Simulation summary

formula & system & functional & remark & result \\
\hline
bare Cu(111) & Co atom (in C11H10Co2O5; bonded to 5 C, and to Cu of the surface) of the adsorbed product of the step CCTBA → CO* + C11H10Co2O5* (CCTBA dissociates at its Co-C bond), coverage 1.14 per nm² & PBEsol ΔSCF on r2SCAN+rVV10 geometries & not checked against measurements; the product may have lower forms; less sure for a transition metal in a compound & core-level Co 2p3/2 binding-energy shift (relative to Co bonded to 5 C and Co in gaseous CCTBA, after adding the adsorbate-free surface's work function) -2.35 eV \\
adsorbate-free Co (0001) facet & surface Co atom (bonded to 9 Co, and to 2 C of the adsorbate; 0.1 Å above the adsorbate-free surface's top heavy atom) beside intact adsorbed CoCp2, coverage 1.19 per nm² & r2SCAN ΔSCF on r2SCAN+rVV10 geometries & its lab check passed, but had no case like this; partly dissociated, with a bond stretched by over 18%; at best metastable, as a reacted form is lower; about the mean of a spin-split line & XPS chemical shift of Co 2p3/2 from the substrate component -0.12 eV; Co 2p3/2 BE shift from the substrate line (initial-state part only) -0.10 eV; final-state term of ΔE$_{B}$(Co 2p3/2) relative to the substrate peak -0.02 eV \\